MoSeTe [R3m, #160]
functional: vdW-DF-cx
remark: without LO-TO splitting
top zone-centre optical mode: 317 cm^-1

CdBiS2Br [C2/m]
functional: PBEsol
calculated E$_{g}$: 1.72 eV